Q: What does PBEsol+DMFT give for TiSi2-type TiGe2 (under biaxial strain of +1% in the (010) plane)?
A: The largest paramagnetic-state d-shell local moment at long times is 0.095 μ_B, the largest instantaneous d-electron local moment is 1.638 μ_B and the quasiparticle mass enhancement 1/Z is 1.118.

Q: What does PBEsol+DMFT give for Rh3GaC [Pm-3m]?
A: The largest paramagnetic-state d-shell local moment at long times is 0.037 μ_B, the largest instantaneous d-electron local moment is 1.261 μ_B and the quasiparticle mass enhancement 1/Z is 1.152.